DFT results

At the r2SCAN level, an O vacancy occupied by two H atoms in amorphous InGaZnO₄ with a cooling rate of 3 K ps⁻¹ (mean across sites) (remark: a learned potential made the glass; not checked against measurements) shows a vacancy-filling energy per H relative to H₂ gas, with charge 0 empty and 0 filled and the Fermi energy at the conduction-band minimum (negative if favorable) of 0.20 eV and a vacancy-filling energy per H relative to H₂ gas, with charge +2 empty and 0 filled and the Fermi energy at the conduction-band minimum (negative if favorable) of 0.37 eV.

According to HSE06, the V_O+H complex in a-GaZnO with Ga:Zn = 1:5 (5 sites averaged, 4 Zn around the site) (remark: a learned potential made the glass; not checked against measurements) has a vacancy-filling energy per H relative to H₂ gas, with charge 0 empty and +1 filled and the Fermi energy at the conduction-band minimum (negative if favorable) of -0.14 eV and a vacancy-filling energy per H relative to H₂ gas, with charge +2 empty and +1 filled and the Fermi energy at the conduction-band minimum (negative if favorable) of -1.15 eV.

According to HSE06, an O vacancy occupied by a single H atom in amorphous In-Ga-Zn-O (In:Ga:Zn = 1:4:1) (5 sites averaged, 3 Ga around the site) (remark: a learned potential made the glass; not checked against measurements) has a vacancy-filling energy per H relative to H₂ gas, with charge 0 empty and +1 filled and the Fermi energy at the conduction-band minimum (negative if favorable) of -0.15 eV and a vacancy-filling energy per H relative to H₂ gas, with charge +2 empty and +1 filled and the Fermi energy at the conduction-band minimum (negative if favorable) of -1.15 eV.

At the HSE06 level, the V_O+H complex in a-InZnO with In:Zn = 1:3 (mean across sites) (remark: a learned potential made the glass; not checked against measurements) shows a vacancy-filling energy per H relative to H₂ gas, with charge 0 empty and +1 filled and the Fermi energy at the conduction-band minimum (negative if favorable) of -0.62 eV and a vacancy-filling energy per H relative to H₂ gas, with charge +2 empty and +1 filled and the Fermi energy at the conduction-band minimum (negative if favorable) of -0.33 eV.

At the HSE06 level, the V_O+H complex in a-InZnO with In:Zn = 1:5 (mean across sites) (remark: a learned potential made the glass; not checked against measurements) shows a vacancy-filling energy per H relative to H₂ gas, with charge 0 empty and +1 filled and the Fermi energy at the conduction-band minimum (negative if favorable) of -0.70 eV and a vacancy-filling energy per H relative to H₂ gas, with charge +2 empty and +1 filled and the Fermi energy at the conduction-band minimum (negative if favorable) of -0.49 eV.

According to HSE06, an O vacancy occupied by a single H atom in amorphous In-Ga-Zn-O (In:Ga:Zn = 3:1:1) (mean over 3 sites with 2 In + 1 Ga + 1 Zn around the site) (remark: a learned potential made the glass; not checked against measurements) has a vacancy-filling energy per H relative to H₂ gas, with charge 0 empty and +1 filled and the Fermi energy at the conduction-band minimum (negative if favorable) of -1.06 eV.

According to DD-PBE0, an O vacancy holding one H in amorphous In-Ga-Zn oxide (In:Ga:Zn = 2:3:1) (mean over sites) (remark: a learned potential made the glass; not checked against measurements) has a vacancy-filling energy per H relative to H₂ gas, with charge 0 empty and +1 filled and the Fermi energy at the conduction-band minimum (negative if favorable) of 0.16 eV and a vacancy-filling energy per H relative to H₂ gas, with charge +2 empty and +1 filled and the Fermi energy at the conduction-band minimum (negative if favorable) of -0.85 eV.